Simulation summary

crystal  case  theory  remark  result
dimerized Ge(100) (2×1) with a monolayer of H, one on each dimer atom  C atom (in C8H24N4Ta; bonded to 3 H and N; one of 8 alike) of the adsorbed product of the step Ge-H* + Ta(NMe2)5 → Ge-Ta(NMe2)4* + HNMe2, at a coverage of 0.78/nm²  r²SCAN+rVV10  the product may have lower forms  d_min(C–H) 1.09 Å; longest C–H bond length 1.10 Å; C-N bond distance 1.45 Å; height h above the top non-H atom of the adsorbate-free slab 3.8 Å
uncovered (0001) face of ruthenium  C atom (bonded to 2 H, N and C; one of 6 alike) of intact adsorbed Ta(NtBu)(NEt2)3, at a coverage of 0.63/nm²  r²SCAN+rVV10  -  d_min(C–H) 1.08 Å; longest C–H bond length 1.10 Å; C-N bond distance 1.48 Å; d(C–C) 1.52 Å; height h above the top non-H atom of the adsorbate-free slab 3.3 Å